* amorphous Cu50Zr50 with one Cu atom replaced by Ge, averaged over the different sites: RPBE on r²SCAN geometries (remark: the same calculation in r2SCAN missed its lab check; a learned potential made the glass; some hops end in hardly any well; only 2 sites gave a value; sites were chosen for an easy hop of the host's atom) relative activation energy for vacancy hopping vs Cu (barrier difference less binding) -0.11 eV
* amorphous Cu50Ta50 with one Cu atom replaced by Zn, averaged over the different sites: r2SCAN meta-GGA (remark: this method missed its lab check; a learned potential made the glass; only 2 sites gave a value; sites were chosen for an easy hop of the host's atom) relative activation energy for vacancy hopping vs Cu (barrier difference less binding) -0.20 eV